Calculated properties

Q: What does rev-vdW-DF2 give for PbGeS3 (P-31m)?
A: The V/N is 24.2 Å3/atom.

Task: estimate the DFT-PBEsol result for Co3Ni3Cu (Cm).
Answer: formation enthalpy 0.04 eV/atom

Q: What does DFT-r2SCAN give for Zr2Ti4GeAs2 (Amm2) (under 3 GPa)?
A: The V/N is 17.4 Å3/atom.

Q: What does DFT-HSE06 give for Ca2CdSb2 (Cmc21)?
A: The calculated bandgap energy is 0.88 eV.

Task: estimate the DFT-PBEsol result for Mg2Cd2ZnS5 (Imm2) (remark: without LO-TO splitting).
Answer: ω_max(Γ) 396 cm^-1

Task: estimate the DFT-r2SCAN result for CeCuHf2N4 (Cmcm).
Answer: density of states N(E) averaged over approximately EF ± 0.4 eV 0.295 states/eV per atom, spin polarization near the Fermi level 72.10 % and highest spin moment of any atom 0.597 Bohr magnetons

Task: estimate the TPSS result for Hf2GeSiO8 (P2/m).
Answer: electron effective mass m* 0.44 m0

Q: What does MVS give for RbKAgP (P2_1/m)?
A: The calculated minimum direct energy gap is 1.619 eV.

Q: What does DFT-r2SCAN give for HfPdSi (Pnma) (-1.5% (001) biaxial strain)?
A: The energy relative to the unstrained structure is 7.833 meV atom⁻¹ and the average of the two in-plane principal stresses (tension taken as positive) is -5.309 GPa.

Q: What does B3PW91 give for Na4GaI5 (C2/m)?
A: The calculated bandgap energy is 4.27 eV.

Task: estimate the evGW0@r²SCAN result for MgHg2Zn3Te6 (Pmm2) (under 2 GPa).
Answer: calculated minimum direct energy gap 1.698 eV

Task: estimate the TM result for Sr3PbO4 (Pm-3m).
Answer: electron effective mass m* 0.32 m0

Q: What does evGW0@r²SCAN give for NOBr (Pnma)?
A: The calculated minimum direct energy gap is 2.839 eV.

Q: What does DFT-r2SCAN give for Co2Pt3 (C2/m)?
A: The calculated bandgap energy is 0.00 eV.

Task: estimate the SevenNet-0 (machine-learned potential) result for Cs2LiTiCl6 (P-3m1).
Answer: isotropic shear modulus μ (Hill approximation) 4.36 GPa, Young's modulus (Voigt–Reuss–Hill average) 11.67 GPa, c11 19.42 GPa, c12 9.79 GPa, c13 4.83 GPa and c33 32.14 GPa

Q: What does optPBE-vdW give for Y2RuZnC (P4/mmm)?
A: The density of states N(E) averaged over approximately EF ± 0.2 eV is 0.330 states/eV per atom.

Task: estimate the DFT-PBEsol result for Nb4W2CoNi (R-3m) (+1% (0001) biaxial strain).
Answer: V/N 15.5 Å3/atom

Q: What does vdW-DF-cx give for Sc5In2N7 (C2/m) (C2/m ordering, 48% unlike pairs)?
A: The ΔE relative to the C2/m ordered structure (38% unlike pairs) is 7.133 meV atom⁻¹.

Task: estimate the DFT-PBEsol result for BaAu2SiS3Se (P1) (using the BaAg2SiS3Se cell parameters).
Answer: reflectance at 589 nm 33.69 %, real refractive index (589 nm) 3.598, extinction coefficient k at 589 nm 0.748, real refractive index (193 nm) 2.007 and extinction coefficient k at 193 nm 1.929

Task: estimate the r²SCAN+D3(BJ) result for C4F4S3 (P-1).
Answer: V/N 15.8 Å3/atom

Task: estimate the DFT-r2SCAN result for Sc5RhPd4 (P4/mmm).
Answer: density of states N(E) averaged over approximately EF ± 0.2 eV 0.561 states/eV per atom

Task: estimate the r²SCAN+D3(BJ) result for ScSbTe3 (Cmc2_1).
Answer: mass density 5.643 g/cm^3, average distance from each atom to its closest neighbor 2.917 Å, a 4.168 Å, b-axis lattice constant 21.17 Å, cell parameter along the c axis 7.329 Å and avg. NN distance at the Sb site (4 neighbors) 2.979 Å

In the lab, unstrained NbNi3 (γ'' (body-centred tetragonal), I4/mmm) shows a = 3.624, c = 7.406 Å.
Task: estimate the DFT-r2SCAN result for gamma''-NbNi3 (+2% [001] uniaxial strain).
Answer: a 3.582 Å, cell parameter along the c axis 7.566 Å, mass density 9.203 g/cm^3, average distance from each atom to its closest neighbor 2.533 Å, shortest Ni nearest-neighbour distance 2.533 Å and d_max from Ni to its first coordination shell 2.605 Å

Q: What does DFT-r2SCAN give for HfZr3S8 (P-4m2)?
A: The electron effective mass m* is 0.23 m0.